Calculated properties

An O atom (neighbours Ga at 2.05 Å (which has 5 O), In at 2.16 Å (5 O), In at 2.21 Å (4 O), In at 2.23 Å (5 O); 2.44 Å from the defect) at an O vacancy (charge 0; the missing O was bonded to 2 In and 1 Ga; nearest metals In at 2.4 Å, In at 2.5 Å, Ga at 3.1 Å, Ga at 3.4 Å and In at 3.5 Å) in InGaZnO4 (amorphous, low density, 5.24 g/cm³) was studied in r2SCAN ΔSCF (remark: not checked against measurements; a learned potential made the glass), where its ΔEB(O 1s) with respect to the pristine-film O average equals 0.45 eV.